Task: estimate the ωB97M-V//r²SCAN+rVV10 result for the ligand transfer F* + AlCl2(CH3) → Cl* + AlFCl(CH3), which hands Cl to a top Hf atom (originally bonded to 5 F and 3 O) on fluorinated (-111) surface of monoclinic HfO2 with 18.3 F atoms per nm² (1.31 nm² supercell) (remark: not checked against measurements; the starting site has a lower form; the surface is metastable, as it has a lower form).
Answer: pre-reaction adsorption energy, negative for a bound state -1.44 eV and energy of reaction from isolated reactants to desorbed products, with the surface in its most stable structure found 0.14 eV

Q: What does r²SCAN with a full core hole give for an O atom (neighbours Ga at 1.87 Å (which has 4 O), Ga at 1.88 Å (4 O), Zn at 1.99 Å (4 O)) in amorphous Ga-Zn mixed oxide with a molar Ga-to-Zn ratio of 1:1 (defect-free, melt-quenched sample 6, broadened by 1 eV, energy scale aligned to the experimental peak of ZnO) (remark: such values missed their lab check; a learned potential made the glass)?
A: The oxygen K-edge XAS onset (0.25 Mb cross-section threshold) is 532.48 eV, the O K-edge XAS intensity-weighted average energy (IWAE, 528–548 eV) is 538.67 eV, the photon energy of the 1st of 2 absorption maxima at the oxygen K edge is 534.6 eV and the hν at the 2nd of 2 O K-edge absorption maxima is 537.2 eV.

Task: estimate the rev-vdW-DF2 result for CH3CH(CH3)OH adsorbed on Ru(0001) precovered with 1.3 dmbd per nm² (1.59 nm² cell, dmbd: 2,3-dimethylbutadiene) (remark: this method missed its lab check on clean surfaces).
Answer: Ead (negative = bound) -0.81 eV

Task: estimate the r²SCAN+rVV10 result for the ligand transfer F* + PCl3 → Cl* + PFCl2, which hands Cl to a top Zn atom (originally bonded to 4 F and 1 O) on fluorinated wurtzite ZnO(10-10), with 11.9 F per nm² (1.34 nm² cell) (remark: the product has a lower form; the surface is metastable, as it has a lower form).
Answer: ZPVE correction to ΔE_rxn (separated products relative to separated reactants) 0.02 eV

Task: estimate the HSE06 on r²SCAN geometries result for an H atom (neighbours In at 1.81 Å (which has 4 O), In at 2.09 Å (4 O); nearest O at 2.38 and 2.59 Å) at an O vacancy holding one H (charge +1; as H on metal; the missing O was bonded to 3 In and 1 Zn; nearest metals In at 2.0 Å, In at 2.3 Å, Zn at 2.6 Å, In at 2.7 Å and In at 3.6 Å) in amorphous In-Zn mixed oxide with a molar In-to-Zn ratio of 1:3 (remark: such values missed their lab check, which had only other elements; a learned potential made the glass).
Answer: ²H QCC (C_Q) 0.044 MHz and quadrupolar asymmetry parameter ηQ 0.57

Q: What does r2SCAN give for an O atom (bonded to 2 In and 2 Zn; 3.61 Å from the defect) at an O vacancy with one H 4.0 Å away (charge +1; as H on metal; the missing O was bonded to 1 In and 2 Zn; the metals nearest to the vacant site are Zn at 1.8 Å, In at 2.2 Å, Zn at 2.3 Å, In at 2.8 Å and Ga at 3.1 Å) in a-InGaZnO4 model prepared by cooling at 270 K/ps (remark: such values missed their lab check; a learned potential made the glass; includes a lasting rearrangement of the glass; the sign means little, as η is near 1)?
A: The ¹⁷O NMR quadrupolar coupling parameter C_Q is 4.20 MHz and the quadrupolar asymmetry parameter ηQ is 0.93.

Task: estimate the LAK on r²SCAN geometries result for an O atom (bonded to 3 Ga; 2.08 Å from the defect) at an O vacancy (charge 0; the missing O was bonded to 3 Ga; nearest metals Ga at 1.6 Å, Ga at 1.7 Å, Ga at 2.1 Å, Zn at 2.8 Å and Ga at 3.0 Å) in amorphous Ga-Zn mixed oxide with a molar Ga-to-Zn ratio of 5:1 (remark: such values missed their lab check; a learned potential made the glass).
Answer: ¹⁷O NMR quadrupolar coupling parameter C_Q 4.82 MHz

Task: estimate the r²SCAN with semicore states result for a Zn atom (bonded to 4 O at 1.93 to 2.08 Å) in amorphous 3:1:1 indium-gallium-zinc oxide (no defects, quench #7) (remark: such values missed their lab check; a learned potential made the glass; the sign means little, as η is near 1).
Answer: ⁶⁷Zn quadrupolar coupling constant C_Q 14.5 MHz

Task: estimate the harmonic transition-state theory on r²SCAN+rVV10//rev-vdW-DF2 result for the reaction N2O* → N2* + O* on Mo(110) precovered with 4.5 N(CH3)2 per nm² (1.12 nm² cell) (remark: the same calculation in rev-vdW-DF2 missed its lab check on clean surfaces' barriers; an adsorbed state may be short-lived; it may split as it lands; the barrier may be far too high, as the path may not begin at the reactant's lowest pose; the barrier may be far too high, as the top wasn't joined to the reactant; no saddle, as the path falls straight to the products).
Answer: decadic logarithm of the forward rate coefficient in s⁻¹ at 200 °C 10.1, decadic logarithm of the forward rate coefficient in s⁻¹ at 300 °C 10.5 and decadic logarithm of the forward rate coefficient in s⁻¹ at 400 °C 10.8

Task: estimate the PBEsol on HSE06 geometries result for a nearest-neighbor Li(Mg)–V(Mg) pair in B1 MgO (charge -1, spin 1, about C2v symmetry, nucleus: Mg with 6 O at 2.03 to 2.15 Å, 2.1 Å from the atom with the most spin, mean of 2 alike) (remark: the isotropic part lacks core polarization).
Answer: isotropic part of the ²⁵Mg hyperfine tensor 1.19 MHz and axial component b of the ²⁵Mg hyperfine tensor (A∥ = A_iso + 2b) -0.11 MHz

Task: estimate the rev-vdW-DF2 result for a ZrSSe (S-Zr-Se from the bottom) on SnS2 bilayer sliding from AbC AbC to AbC BcA stacking (bottom-up stacking notation, uppercase anions, strained into a commensurate 1×1 cell) (remark: not checked against measurements).
Answer: in-plane lattice constant 3.694 Å, change in the potential step ΔV = V(vacuum above) − V(vacuum below) 14.9 mV and switchable out-of-plane polarization P_2D (half the absolute change in dipole per area) 0.066 pC/m

Q: What does TASK give for nitrogen vacancy near the SiO2/GaN(1-100) interface (z = 0.5 Å into GaN, with z = 0 at interface 1, site surrounded by 3 Ga and 1 Si nearest neighbours) (remark: one site in one model; shallow levels aren't counted; the defect moves or rebonds away from this site; includes a wider rearrangement of the stack)?
A: The thermodynamically stable charge state for EF at the GaN valence band maximum is 3 e and the charge state with the lowest formation energy for EF at the CBM of GaN is -1 e.

Task: estimate the r²SCAN with semicore states result for an O atom (bonded to 3 In at 2.09 to 2.12 Å) in amorphous In-Zn oxide (In:Zn = 2:1) (defect-free, quenched sample 6) (remark: such values missed their lab check; a learned potential made the glass).
Answer: ¹⁷O NMR quadrupolar coupling parameter C_Q 4.89 MHz

Task: estimate the HSE06 result for C on O's site next to F on O's site in α-Al2O3 [R-3c] (charge 0, spin 1/2, about C1 symmetry, nucleus: Al with 4 O at 1.82 to 2.08 Å and 1 C at 1.97 Å, 1.97 Å from the atom with the most spin) (remark: the isotropic part lacks core polarization).
Answer: isotropic hyperfine parameter a for ²⁷Al 70.5 MHz and ²⁷Al anisotropic hyperfine constant b (A∥ = a + 2b) 8.91 MHz

Q: What does PBEsol on r²SCAN geometries give for In(i) in RhSi [Pnma] (remark: not checked against measurements; it pushes an atom of Si off its site)?
A: The solution energy of In relative to bulk In is 3.85 eV.

Task: estimate the ωB97X-D3(BJ) result for the gas-phase reaction of NbI5 with CH3CH(CH3)OH to form Nb(CH3CH(CH3)O)I4 by proton transfer and HI elimination.
Answer: Nb-O distance (new bond, first product) 1.81 Å, Nb-O Mayer BO (bond formed, product 1) 1.19, Hirshfeld stockholder charge on the first product's niobium atom 0.56 e, newly formed H–I bond distance in product 2 1.61 Å and Mayer bond index for the H-I bond formed in the second product 0.99